First-principles data

interface-adjacent O vacancy for o-Hf0.5Zr0.5O2(100) on a-Al2O3, z = 5.1 Å into a-Al2O3 (z = 0 at interface 2), bonding neighbors: 3 Al / TASK (remark: one site in one model; a metastable level in HSE06; a lower structure may be missing; the same calculation in HSE06 missed its lab check) / position of the +2/+1 level above the valence-band top of orthorhombic Hf0.5Zr0.5O2: 2.64 eV
Hf-on-Si substitution near the interface between an orthorhombic Hf0.5Zr0.5O2(100) overlayer and amorphous SiO2, z = 2.1 Å into a-SiO2 (z = 0 at interface 2), bonding neighbors: 4 O / HISS (remark: one site in one model; a metastable level in HSE06; includes a wider rearrangement of the stack; involves a charge at which the stack's own anions bond to each other; not converged with the cell's size; its depth differs with its charge; the same calculation in HSE06 missed its lab check) / position of the +4/+3 level above the valence-band top of orthorhombic Hf0.5Zr0.5O2: 2.22 eV / position of the +3/+2 level above the valence-band top of orthorhombic Hf0.5Zr0.5O2: 1.74 eV / position of the +2/+1 level above the valence-band top of orthorhombic Hf0.5Zr0.5O2: 2.26 eV